Calculated properties

tetragonal Nb$_{3}$Si by r2SCAN => phonon cutoff frequency 416 cm^-1, mean phonon frequency 219 cm^-1, θ$_{D}$ (from mean phonon frequency) 420 K, largest phonon DOS gap 89 cm^-1, phonon zero-point energy E$_{ZP}$ 40.7 meV/atom, specific heat c$_{v}$ at 298 K 0.292 J g⁻¹ K⁻¹; vs observed: Nb3Si (A15, Pm-3n): Debye temperature 310 K